wurtzite GaN (P6₃mc), W interstitial defect (Wᵢ), charge +2, spin 1, about Cs symmetry, nucleus: Ga with 4 N at 1.91 to 2.00 Å, 2.86 Å from the atom with the most spin
functional: HSE06 hybrid DFT
remark: the isotropic part lacks core polarization
⁶⁹Ga principal hyperfine coupling constant (smallest in magnitude): 42.6 MHz
⁶⁹Ga principal hyperfine coupling constant (second largest in magnitude): 43.3 MHz
⁶⁹Ga A-tensor eigenvalue of largest magnitude: 49.6 MHz